First-principles data

compound  symmetry  functional  c11 [GPa]  c12 [GPa]  c44 [GPa]
Zn  Fm-3m  PET-OMAD-S (machine-learned potential)  126.4  76.91  -13.45